Computed values

the Mo-terminated A15 Mo3Si(001) / 4 atomic planes of hcp Ru(0001) / Mo-terminated A15 Mo3Si(001) junction (written from the bottom layer up, lattice-matched with 4:15:4 surface cells, strains up to 1.4%, close-packed rows misoriented by 14° at the lower interface and 14° at the upper) was studied in r²SCAN (remark: this method missed its lab check; an idealized interface), where its work of adhesion of the interface between Ru and the upper Mo₃Si equals 3.67 J m-2.
Within PBE0-D3(BJ) on r2SCAN+rVV10 geometries, the reaction B-O + H2O → B-OH + H-O of one molecule with one B-O bond in BPSG (Si₂₈B₆P₄O₇₅ model, Si:B:P = 14:3:2) (at the bond with the most stable TS found) (remark: barely checked against measurements; the glass is a bond-switching model; probably about 0.2 eV too low, to judge by coupled cluster on molecules) is found to have a barrier to reaction from the molecule's energetically most favourable state beside the bond of 0.86 eV.
The cubic stacking inclusion, four layers thick, on (0001) in CdSe [P6₃mc] (both interfaces combined) was studied in PBEsol on r2SCAN geometries, where its −eΔφ across the fault, going toward the cation face (φ = electrostatic potential) equals -0.088 eV.
Within HSE06 ΔSCF on r2SCAN+rVV10 geometries, an Al atom (in C3H7AlO; bonded to O, and to 3 O of the surface) of the adsorbed product of the step O-H* + O-AlMe(OiPr)* → (O)2Al(OiPr)* + CH4 (earlier: AlMe2(OiPr) monomer binds at O-H and loses Me as CH4) on amorphous SiO₂ bearing 4.1 OH groups per square nanometer (areal coverage of 0.69 per square nanometer) (remark: its lab check passed, but had no case like this; one small patch, and a learned potential made the glass; the surface is metastable, as it has a lower form; its calibration, in a metal, may not carry over; the product may have lower forms) is found to have an EB(Al 2p3/2) (adsorbate-free surface E_vac = 0, calibrated to one experimental line) of 80.47 eV.
Within transition-state theory on PBE0-D3(BJ), the gas-phase reaction SnEtCl3 → SnHCl3 + C2H4 (remark: not checked against measurements) is found to have a log10(k∞/s⁻¹) at 200 °C of -21.9, a log10(k∞/s⁻¹) at 300 °C of -15.8 and a log10(k∞/s⁻¹) at 400 °C of -11.5.
Within r2SCAN+rVV10, single Cu atom on freestanding GaS monolayer with one S vacancy in the top S layer (at its most stable site) is found to have a height relative to the layer mid-plane (negative below) of 0.21 Å, a net Bader charge of Cu of -0.19 e, a Cu magnetic moment (Hirshfeld) of 0.11 μB, a net spin magnetization of 1 μB, a r_min(Cu–Ga) of 2.29 Å and a r_min(Cu–S) of 2.46 Å.
An O atom (neighbours Ga at 1.82 Å (which has 4 O), In at 2.09 Å (5 O), In at 2.13 Å (5 O); 2.74 Å from the defect) at an O vacancy (charge +2; the missing O was bonded to 1 In and 2 Ga; nearest metals In at 2.2 Å, Ga at 3.0 Å, Ga at 3.0 Å, Zn at 3.1 Å and Ga at 3.4 Å) in amorphous In-Ga-Zn oxide (In:Ga:Zn = 1:1:2) was studied in HSE06 on r2SCAN geometries (remark: such values missed their lab check; a learned potential made the glass), where its oxygen-17 quadrupolar coupling C_Q equals 5.29 MHz and its quadrupolar asymmetry equals 0.48.
An In atom (bonded to 6 O at 2.10 to 2.52 Å) in a-In–Ga–Zn–O with cation ratio In:Ga:Zn = 10:1:1 (quenched structure 4, no defects) was studied in r²SCAN (remark: such values missed their lab check, which had only other elements; a learned potential made the glass), where its C_Q(¹¹⁵In) equals 236 MHz and its quadrupolar asymmetry equals 0.73.